DFT results

Mo(OH) adsorbed on Mo(111) / rev-vdW-DF2 / net Bader charge on the adsorbate: -0.40 e / work function change on adsorption (one adsorbate per 1.2 nm²): -0.12 eV / highest harmonic wavenumber of the adsorbate: 3641 cm-1
wet-etch step in which aqueous F⁻ breaks the Ge-Si bond of the SiGe cluster model Ge(SiH<sub>3</sub>)F<sub>2</sub>-SiH<sub>3</sub>, 3 additional explicit waters, etchant concentration 1 mol/L, associative mechanism, alternative to the lowest-energy path located / LC-ωPBE-D3(BJ)/SMD//B3LYP-D4 (remark: this method missed its lab check; rough, as a constrained structure stands in for a saddle; ωB97M-V's barriers for Ge and SiGe are far above those from measured etch rates) / Gibbs energy barrier at 25 °C (largest rise from the reactants or any minimum reached first): 157.1 kJ/mol
amorphous InGaZnO<sub>4</sub>, O atom (bonded to 2 In, 1 Ga and 1 Zn; 3.65 Å from the defect) at interstitial H (charge -1; as a hydroxyl; nearest metals Zn at 2.4 Å, Ga at 2.7 Å, In at 2.8 Å, In at 2.9 Å and Zn at 3.3 Å) / LAK on r2SCAN geometries (remark: such values missed their lab check; a learned potential made the glass; metals trap two of the electrons, and in HSE06 such forms are almost never as stable as charge +1; includes a lasting rearrangement of the glass) / quadrupole coupling C_Q of ¹⁷O: -1.94 MHz
NiSi(010) slab with one Al atom substituted at the Ni site 0.1 Å below its Ni/Si-terminated surface, axis convention b < a < c / rev-vdW-DF2 (remark: this method missed its lab check on pure metals) / substitution energy (Al taken from solid Al, Ni returned to ferromagnetic solid Ni): 0.37 eV / segregation energy (from the like site 5.0 Å deep, negative if this site is favored): -1.60 eV
gas-phase reaction GeMe2Cl2 → GeMeCl2 + Me / ωB97M-V//PBE0-D3(BJ) / bond dissociation enthalpy at 298 K: 330.6 kJ/mol / Gibbs energy of reaction at 298 K and 1 bar: 280 kJ/mol / Gibbs energy of reaction at 500 K and 1 bar: 246 kJ/mol / Gibbs energy of reaction at 700 K and 1 bar: 212 kJ/mol
gaseous FeF2, name: iron difluoride / CCSD(T)//ωB97X-D3(BJ) (remark: not checked against measurements) / vertical ionization energy: 10.89 eV / adiabatic ionization energy: 10.73 eV
gas-phase dissociation MoCp2H⁺ → MoCp2⁺ + H / ωB97M-V//ωB97X-D3(BJ) (remark: not checked against measurements) / dissociation energy at 0 K: 2.45 eV
gas-phase dissociation TiCl2(NMe2)2⁺ → TiCl(NMe2)2⁺ + Cl / ωB97M-V//ωB97X-D3(BJ) (remark: not checked against measurements) / dissociation energy at 0 K: 3.13 eV
GaP, La<sub>Ga</sub>, neutral point defects, number density 1·10²⁰ cm⁻³ / r2SCAN + T-matrix and Boltzmann transport (remark: this method missed its lab check; rough, as an atom is too loosely held to be harmonic) / mean phonon-defect scattering rate from the mass change alone (0.5 THz): 0.0094 ns⁻¹ / mean phonon-defect scattering rate from the mass change alone (1 THz): 0.19 ns⁻¹ / mean phonon-defect scattering rate from the mass change alone (1.5 THz): 1.7 ns⁻¹ / mean phonon-defect scattering rate from the mass change alone (2 THz): 15 ns⁻¹ / mean phonon-defect scattering rate from the mass change alone (3 THz): 39 ns⁻¹
elementary step NH<sub>3</sub>(ads) + I(ads) → NH<sub>2</sub>(ads) + HI(ads) on tetragonal MoSi<sub>2</sub>(112) with Si termination / harmonic transition-state theory on RPBE//rev-vdW-DF2 (remark: a lower minimum lies just before the saddle) / log10 of the forward rate constant in s⁻¹ (200 °C, per site at unit coverages): 1.7 / log10 of the forward rate constant in s⁻¹ (300 °C, per site at unit coverages): 3.8 / log10 of the forward rate constant in s⁻¹ (400 °C, per site at unit coverages): 5.2
the gas-phase ligand exchange TiBr4 + AlH(CH3)2 → TiHBr3 + Al(CH3)2Br / collision-limit rate theory on r2SCAN-D4//ωB97X-D3(BJ) (remark: not checked against measurements; no saddle was found, and the real rate may be far lower) / log10 of an upper bound on the rate constant in cm³ molecule⁻¹ s⁻¹ (100 °C, high-pressure limit): -10.6 / log10 of an upper bound on the rate constant in cm³ molecule⁻¹ s⁻¹ (200 °C, high-pressure limit): -10.1 / log10 of an upper bound on the rate constant in cm³ molecule⁻¹ s⁻¹ (300 °C, high-pressure limit): -9.9 / log10 of an upper bound on the rate constant in cm³ molecule⁻¹ s⁻¹ (400 °C, high-pressure limit): -9.7
Al(Me-amd)Cl2* → AlCl2* + Me-amd* on Al/Rh-terminated RhAl(110), Me-amd: N,N'-dimethylacetamidinate / rev-vdW-DF2 (remark: this method puts whole depositions too far uphill) / reaction energy (each species adsorbed separately): 0.20 eV
SiF4 adsorbed on Co/Si-terminated CoSi2(110) / r2SCAN+rVV10//rev-vdW-DF2 (remark: the same calculation in rev-vdW-DF2 missed its lab check) / adsorption energy (negative if bound): -0.30 eV / formation energy (against HF(g), SiH4(g) and H2(g)): -5.84 eV
reaction CH3C(CH2)C(CH2)(CH3)O* → dmbd* + O* on Ru(10-11), dmbd: 2,3-dimethylbutadiene / rev-vdW-DF2 (remark: this method missed its lab check) / activation barrier from the adsorbed reactant: 0.40 eV
Hf3Ir5B2 [P4/mbm], r2SCAN structure / r2SCAN + Boltzmann transport with a constant mean free path (remark: not checked against measurements) / transverse orbital magnetoresistance Δρ/ρ (averaged over three axes, with field times mean free path at 100 T nm): 0.98 % / transverse orbital magnetoresistance Δρ/ρ (averaged over three axes, with field times mean free path at 1000 T nm): 66 % / longitudinal orbital magnetoresistance Δρ/ρ (averaged over three axes, with field times mean free path at 100 T nm): 0.42 % / longitudinal orbital magnetoresistance Δρ/ρ (averaged over three axes, with field times mean free path at 1000 T nm): 15 %
amorphous oxide of In and Zn in the atomic ratio 1:2, O atom (bonded to 2 In and 2 Zn; 2.63 Å from the defect) at an O vacancy (charge 0; the missing O was bonded to 4 In; nearest metals In at 1.7 Å, In at 1.8 Å, In at 2.5 Å, Zn at 2.9 Å and In at 2.9 Å) / r²SCAN (remark: such values missed their lab check; a learned potential made the glass; includes a lasting rearrangement of the glass) / quadrupole coupling C_Q of ¹⁷O: 1.47 MHz / field-gradient asymmetry η: 0.71